In2Al4P3Sb3 [P3m1], Si substituting for Al (site 2 of 4), 25% Si by SCAN+rVV10 -> calculated electronic gap between occupied and empty levels 0.000 eV